r²SCAN gives hcp-Ru STGB (10-11)[1-210] with Ag solute (most stable site, one solute atom per 0.66 nm²) a d_min(Ag-Ru) at the Ag solute of 2.65 Å, an Ag solute charge from Bader analysis of -0.09 e and a Voronoi volume V_V of solute Ag of 14.9 Å³.